Computed values

In2NiCu3Au2 (#38)
functional: DFT (PBEsol)
formation energy from the elements: 0.0 eV atom⁻¹

Ti2Pd3NiGe3 (Amm2)
functional: SevenNet-l3i5 (machine-learned potential)
bulk elastic modulus: 149 GPa